Computed values

trigonal ZrNiAuAl (#164) | SevenNet-0 (machine-learned potential) | shear modulus (Hill average): 27.88 GPa | Young's modulus (Hill average): 78.25 GPa | elastic constant C11: 170.7 GPa | elastic constant C12: 122.3 GPa | elastic constant C13: 111.0 GPa | elastic constant C33: 182.9 GPa
cubic RhAg7 (#225) | PET-OMAD-S (machine-learned potential) | shear modulus (Hill average): 44.34 GPa | Young's modulus (Hill average): 119.3 GPa | elastic constant C11: 161.3 GPa | elastic constant C12: 112.9 GPa | elastic constant C44: 66.45 GPa | Poisson's ratio (Hill average): 0.346